Simulation summary

Crystal	Space group	Case	Theory	Result
InScAl2Sb4	I-4	on the lattice of InGaAl2Sb4	DFT (PBEsol)	minimum optical phonon frequency ω_min at the Γ point (imaginary modes negative) 26.71 cm-1
TiPt₂Se₆	P3̄m1	at p = 6 GPa	r2SCAN+D3(BJ)	minimum optical phonon frequency ω_min at the Γ point (imaginary modes negative) 42.06 cm-1
Ti₃Al₃Si₂C₄	P3̄m1	-	DFT (PBEsol)	minimum optical phonon frequency ω_min at the Γ point (imaginary modes negative) 39.02 cm-1
Ga3Al5As4Sb4	R3m	-	DFT (PBEsol)	minimum optical phonon frequency ω_min at the Γ point (imaginary modes negative) 26.02 cm-1; κ_l,avg (300 K) 17.33 W/(m·K); lattice thermal conductivity perpendicular to the c axis at 300 K 19.87 W/(m·K); lattice thermal conductivity κ_L along c at 300 K 12.25 W/(m·K); average κ_L at 300 K (isotopically pure) 17.55 W/(m·K)
SrPt₂Ag₃	P6/mmm	-	DFT (r2SCAN)	minimum optical phonon frequency ω_min at the Γ point (imaginary modes negative) 52.38 cm-1
TiTaAgAl5	P4/mmm	-	DFT (PBEsol)	minimum optical phonon frequency ω_min at the Γ point (imaginary modes negative) 51.13 cm-1
AuAgBr₆	R3̄	-	DFT (PBEsol)	minimum optical phonon frequency ω_min at the Γ point (imaginary modes negative) 26.15 cm-1
RbCrF₆	R3̄	under biaxial strain of -1.2% in the (0001) plane	HSEsol	minimum optical phonon frequency ω_min at the Γ point (imaginary modes negative) -173.7 cm-1
WF₅	C2/c	under biaxial strain of -1.2% in the (001) plane	rVV10	minimum optical phonon frequency ω_min at the Γ point (imaginary modes negative) 63.85 cm-1
Sr₅SSe₄	I4/mmm	at p = 1 GPa	hybrid DFT (HSE06)	minimum optical phonon frequency ω_min at the Γ point (imaginary modes negative) 43.92 cm-1
SrZrNi2	P4/mmm	-	PET-OMat-S (machine-learned potential)	minimum optical phonon frequency ω_min at the Γ point (imaginary modes negative) 61.88 cm-1
LaCu₃Al₂	P6/mmm	-	DFT (PBEsol)	minimum optical phonon frequency ω_min at the Γ point (imaginary modes negative) -30.39 cm-1
WV2C2	R-3m	on the lattice of TiV2C2	hybrid DFT (HSE06)	minimum optical phonon frequency ω_min at the Γ point (imaginary modes negative) 160.2 cm-1
HfPtGe2	P4/nmm	-	DFT (PBEsol)	minimum optical phonon frequency ω_min at the Γ point (imaginary modes negative) 66.06 cm-1
NbCoGa₂	P4/mmm	-3% uniaxial strain parallel to [100]	hybrid DFT (HSE06)	minimum optical phonon frequency ω_min at the Γ point (imaginary modes negative) 114.7 cm-1
Cu₃Si₄	I4/mmm	-	DFT (PBEsol)	minimum optical phonon frequency ω_min at the Γ point (imaginary modes negative) 48.97 cm-1